Computed values

A C atom (bonded to H, C and S; one of 2 alike) of intact adsorbed thiophene on clean (111) surface of copper (adsorbed at a surface density of 1.14 × 10¹⁴ per cm²) was studied in r2SCAN on r2SCAN+rVV10 geometries, where its Bader effective charge of carbon in the ground state equals -0.38 e, its Bader charge of C with the core hole (hole charge included) equals -1.30 e and its Bader electrons gained by the adsorbate upon core-hole creation (overestimates the charge transfer) equals 0.77.
Within r2SCAN, h-BN-like GaN with 16.7% Y substitution on the cation sublattice, layers constrained to be planar (stress-free, Ga40Y8N48 SQS supercell, one configuration) (remark: not checked against measurements) is found to have an a lattice parameter of 3.420 angstrom and a cell parameter c of 4.788 angstrom.
Within rev-vdW-DF2, the reaction cyclo[C(CH2CH3)CH2CH2CH2CH2]* → cyclo[C(CH2CH3)CH2CH2CH2CH]* + H* on Ru(10-15) (remark: not checked against measurements) is found to have a ΔE of reaction with adsorbates at infinite separation of -0.78 eV.
A Zn atom (neighbours O at 1.91, 2.01, 2.02 and 2.12 Å; H at 1.79 Å; nearest metal In at 3.04 Å; 1.79 Å from the defect) at interstitial H (charge 0; as H on metal; nearest metals Zn at 1.8 Å, Zn at 1.8 Å, Zn at 3.4 Å, Zn at 3.4 Å and Ga at 3.5 Å) in underdense amorphous InGaZnO4 of density 5.53 g/cm³ was studied in LAK on r2SCAN geometries (remark: a learned potential made the glass; this form is never the stable one in HSE06), where its Ns↑ − Ns↓ in the atom's PAW sphere equals -0.011 electrons, its np↑ − np↓ within the atomic PAW sphere equals 0.004 electrons and its on-site d spin population (PAW sphere) equals 0.073 electrons.
Within r2SCAN+rVV10, P42/nmc-phase Hf0.5Zr0.5O2 whose cation sites are 3.12% Sr and whose O sites are 1.56% vacant, the vacancies compensating the dopant (in-plane cell vectors of the polar phase's (001) plane scaled by 0% biaxial strain, own orientation of lowest energy, one special quasi-random Zr16Hf15SrO63 cell) (remark: the tetragonal cell is distorted, and is tetragonal only on average) is found to have an effective coordination of O atoms of 3.3 and an average length of bonds to O of 2.138 angstrom.
Within ωB97X-D3(BJ), gaseous CoCp(OH2)⁺ (quartet, cation of: aqua(cyclopentadienyl)cobalt) is found to have a vibrational zero-point energy of 2.967 eV.
Within HSE06, Ti interstitial inside the layer of free-standing monolayer 1T-HfS2 (remark: a further charge may be stable) is found to have a lowest-energy charge state for a mid-gap Fermi level of 2 e, a highest thermodynamically stable charge state of 2 e and a smallest stable q (signed) of 0.00 e.
Within r2SCAN on r2SCAN+rVV10 geometries, the reaction P=O + NH3 → P(NH2)-OH of one molecule with one P=O bond in amorphous Si28B6P4O75 (BPSG, 3 B : 2 P : 14 Si) (at one representative 1.45 Å bond, attacked P with P–O bond lengths of 1.45, 1.56, 1.56 and 1.58 Å, double-bonded O bound to 1 P) (remark: not checked against measurements; the glass is a bond-switching model; other bonds change too) is found to have an energy of the pre-reaction complex relative to the gas-phase molecule and the bare glass of 0.27 eV.
the fcc iridium (111) junction with a 2-atomic-plane hcp ruthenium (0001) liner (bottom electrode first and aligned with the top one, up to 0.4% strain, close-packed rows parallel) was studied in RPBE (remark: the same calculation in r2SCAN missed its lab check; an idealized interface), where its Wad of the Ru/upper Ir interface equals 4.64 J m⁻².
one Ag atom on a free-standing pristine MoS2 monolayer with the trigonal prismatic 1H structure (adsorption site, 81-atom periodic sheet) was studied in HSE06+rVV10 on r2SCAN+rVV10 geometries, where its HOMO level, with the atom-side vacuum level as zero equals -4.51 eV and its lowest unoccupied level relative to vacuum on the atom side equals -4.06 eV.
the (42-61) twin boundary of WC (WC structure) was studied in r2SCAN (remark: not checked against measurements; a lower structure may exist), where its ideal fracture energy referenced to plain, relaxed crystal surfaces equals 4.35 J m⁻².
Within PBEsol (partly with r2SCAN force constants) + T-matrix and Boltzmann transport, the point defect Er_Ga in monoclinic Ga2O3 (oct. Ga site, uncharged, defect conc. 1E20/cm³) (remark: the same calculation in r2SCAN missed its lab check; the longest shear waves are probably too slow) is found to have an average phonon-defect scattering rate at 1 THz due to the mass difference only of 0.21 ns⁻¹.
gaseous SiF2(NMe2) (name: (dimethylamido)difluorosilicon) was studied in binary-encounter-Bethe (BEB) theory on Hartree-Fock orbitals with an ωB97M-V threshold (remark: not checked against measurements), where its total electron-impact ionization cross section Q_ion(70 eV) equals 11.2 Å², its total electron-impact ionization cross section Q_ion(100 eV) equals 11.3 Å², its total electron-impact ionization cross section Q_ion(200 eV) equals 9.52 Å², its total electron-impact ionization cross section Q_ion(500 eV) equals 5.86 Å² and its total electron-impact ionization cross section Q_ion(1000 eV) equals 3.62 Å².
the dissociation of adsorbed HN(CH3)2 into adsorbed N(CH3)2 and H on Ir(111) was studied in harmonic transition-state theory on r2SCAN+rVV10//rev-vdW-DF2 (remark: the same calculation in rev-vdW-DF2 missed its lab check on barriers), where its log10 k_fwd (s⁻¹) at 200 °C equals 2.9, its log10 k_fwd (s⁻¹) at 300 °C equals 4.8, its log10 k_fwd (s⁻¹) at 400 °C equals 6.0, its base-10 logarithm of the per-site reverse rate constant in s⁻¹ at 300 °C and unit coverages equals 5.8 and its log10 of the reactive sticking coefficient at 300 °C equals 0.0.
Na migration by the vacancy mechanism in Ti5Si3 (space group P63/mcm) (on Ti's site, paired with a vacancy of Ti) was studied in optB86b-vdW on r2SCAN geometries (remark: not checked against measurements), where its binding energy of the solute–vacancy pair (positive values mean binding) equals 0.17 eV.
Within optB88-vdW//rev-vdW-DF2, the dissociation of adsorbed BH2F into adsorbed BHF and H on Rh(211) (remark: not checked against measurements) is found to have a ΔE of reaction with adsorbates at infinite separation of 0.42 eV.
The point defect Cl_C in diamond (C) (charge -2, spin 1/2, about Cs symmetry, nucleus: Cl with 3 C at 1.73 to 2.06 Å, part of the defect, 2.06 Å from the atom with the most spin) was studied in HSE06 (remark: the isotropic part lacks core polarization; in a test radical the isotropic part was over 25% off the all-electron value), where its ³⁵Cl A-tensor eigenvalue with the smallest absolute value equals 243 MHz, its intermediate-magnitude principal value of the ³⁵Cl hyperfine tensor equals 243 MHz and its largest-magnitude principal value of the ³⁵Cl hyperfine tensor equals 353 MHz.
The reaction Si-H* + SiMe3(NMe2) → Si-NMe2* + SiHMe3 (SiMe3(NMe2) = (dimethylamino)trimethylsilane) on Si-H-terminated α-cristobalite SiO2(101) (4.9 groups/nm²) (1.63 nm² periodic slab, gas held at 10 Pa) was studied in transition-state theory on optB88-vdW//r2SCAN+rVV10 (remark: not checked against measurements), where its log10 of the desorption rate constant of the gaseous product in s⁻¹ at 250 °C equals 12.3.
Within r2SCAN on HSE06 geometries, the point defect V_N in sinoite (Si2N2O) (charge +2, spin 1/2, about C1 symmetry, nucleus: Si with 1 O at 1.59 Å and 2 N at 1.68 to 1.69 Å, 3.09 Å from the atom with the most spin) (remark: this charge is never the stable one; the isotropic part lacks core polarization) is found to have an A_iso(²⁹Si) of -158 MHz and an anisotropic ²⁹Si hyperfine constant b (A∥ = a + 2b) of -19.5 MHz.
a C DB backed by three Si atoms near the interface of SiO2 with the polar faces of 4H-SiC, interface model 4 (0.8 Å into the 4H-SiC from interface 2, the C face, (000-1), of 4H-SiC against SiO2, total charge 0, reaction: C• + H2 → C-H + H) was studied in r2SCAN (remark: one path at one site in one model; the products have a lower arrangement; the same calculation in HSE06 missed its lab check), where its Ea,rev equals 0.15 eV and its reaction energy, ΔE equals -0.04 eV.
a-In-Ga-Zn-O (In:Ga:Zn = 5:1:3) containing an O_i defect (at a site where it rests at charge 0 as a peroxide ion, with O bonded to Zn at 2.02 Å, Zn at 2.03 Å, In at 2.40 Å, and O bonded to In at 2.13 Å, In at 2.14 Å) was studied in r2SCAN (remark: a learned potential made the glass; not checked against measurements, and a related check on crystals missed; a single hole may be bound too weakly; one site in one model; includes a lasting rearrangement of the glass), where its trap depth Ec − Et (-/0) equals 0.47 eV, its trap depth Ec − Et (2-/-) equals 0.67 eV, its trap level Et − Ev (-/0) equals 0.52 eV and its trap level Et − Ev (2-/-) equals 0.32 eV.
Within ωB97X-D3(BJ), gaseous GaMe2(NH2)⁻ (doublet, anion of: amidodimethylgallium) (remark: the ion is at best metastable) is found to have a Hirshfeld atomic charge of Ga of 0.02 e, a Hirshfeld group charge of each methyl ligand of -0.34 e, a Hirshfeld fragment charge of the amide (NH2) ligand of -0.35 e, a Hirshfeld spin population on the Ga atom of 0.70, a sum of Hirshfeld atomic spin populations within each CH3 ligand of 0.1 and a Hirshfeld spin density on the amido ligand of 0.09.
Within ωB97X-D3(BJ), gaseous AlF(NH2)2 (name: diamidofluoroaluminium) is found to have a vibrational zero-point energy of 1.470 eV, a lowest harmonic vibrational frequency of 190 cm^-1 and a highest harmonic vibrational frequency of 3715 cm^-1.
Within rev-vdW-DF2, CN adsorbed on Ru/Si-terminated CsCl-type RuSi(110) is found to have a q_ads (Bader) of -0.61 e, an adsorption-induced work function shift Δφ for a surface area of 0.97 nm² per adsorbate of 0.53 eV and a highest adsorbate normal-mode frequency (harmonic approximation) of 1938 cm^-1.